{"formula": "K2MgPuS4", "sg": "P2/m", "xc": "r2SCAN meta-GGA", "other spins edge below the valence band top [eV]": 0.61, "other spins edge above the conduction band bottom [eV]": 1.37}
{"formula": "Na2LiVBr6", "sg": "R3", "xc": "r²SCAN+U+rVV10", "other spins edge below the valence band top [eV]": 0.29, "other spins edge above the conduction band bottom [eV]": 1.29}